First-principles data

We ran GGA-PBEsol on a (101) surface slab of Sc2O (thickness ~12 Å, La replacing the outermost Sc atoms) and found that its calculated bandgap energy is 0.00 eV. When a neutral tin antisite on the lead site (site 2 of 2) in Pb2CdSnS4 (Pmm2, No. 25) (cell size N_atoms = 32) is calculated with GGA-PBEsol, the calculated energy separation between the highest filled and lowest empty states is 0.000 eV. We ran MACE-MPA-0 (machine-learned potential) on Bi2SbTe(10-10) (R-3m, No. 166) (film 8.0 angstroms in thickness) and found that its specific surface energy is 0.24 J m⁻². When substitutional cobalt on the manganese site in Cu2InMnSe4 (I-42m, No. 121) (site fraction 1/4) is calculated with GGA-PBEsol, the D(E) averaged from about 0.4 eV below to about 0.4 eV above EF is 0.381 states/eV per atom, the spin polarisation in the vicinity of the Fermi level is 47.00 %, the total spin magnetic moment of the cell is 14.21 Bohr magnetons and the maximum atom-resolved spin moment is 3.830 Bohr magnetons. When SnGeBi2Se5(010) (Cm, No. 8) (film 11.6 angstroms in thickness) is calculated with HISS+SOC, the calculated Eg^dir is 1.211 eV. When a neutral Fe vacancy (next to 8 Fe) in Fe5Co2Ni (I4/mmm) (32-atom cell) is calculated with optPBE-vdW, the D(E) averaged from about 0.4 eV below to about 0.4 eV above EF is 0.925 states/eV per atom, the spin polarisation in the vicinity of the Fermi level is -63.22 %, the total spin magnetic moment of the cell is 67.27 Bohr magnetons and the maximum atom-resolved spin moment is 2.759 Bohr magnetons. We ran PET-OMAD-S (machine-learned potential) on LuZn2(110) (Imma, No. 74) (film 9.1 angstroms in thickness) and found that its specific surface energy is 1.42 J m⁻². We ran GGA-PBEsol on a (110) surface slab of Zr2TiCu (thickness ~11 Å, Mn replacing the outermost Cu atoms) (remark: doubtful) and found that its D(E) averaged from about 0.2 eV below to about 0.2 eV above EF is 1.249 states/eV per atom.